Calculated properties

clean a-InGaZnO4 slab, surface In atom (bonded to 4 O, and to F of the adsorbate; 1.2 Å below the adsorbate-free surface's top heavy atom) beside reacted ClF3 (split into ClF2 (on In and O) and F (on Zn)), adsorption density 0.86 nm⁻²; r2SCAN on r2SCAN+rVV10 geometries (remark: one small patch, and a learned potential made the glass; other products may be lower); atoms-in-molecules (AIM) charge on In in the ground state 1.90 e; QTAIM charge of In in the presence of the core hole, including the hole's charge 2.34 e
bixbyite indium(III) oxide, In-site Li, charge 0, on the In site with 6 O at 2.13 to 2.23 Å, atom: In with 5 O at 2.09 to 2.21 Å, 3.4 Å from the defect; r2SCAN; QTAIM atomic charge of In in the ground state 1.88 e; change in In Bader charge relative to the perfect crystal -0.05 e